Computed values

Within DFT (r2SCAN), Hf4C2AsTe (#187) is found to have an electric field gradient V_zz at Te of 14.2 ×10²¹ V/m² and a η_Q(Te) of 0.00.
ordered AgGa0.5Al1.5 (#194) was studied in DFT (r2SCAN), where its average Bader volume of Ag equals 20.4 Å³, its average Bader volume of Ga equals 20.1 Å³ and its average Bader volume of Al equals 12.7 Å³.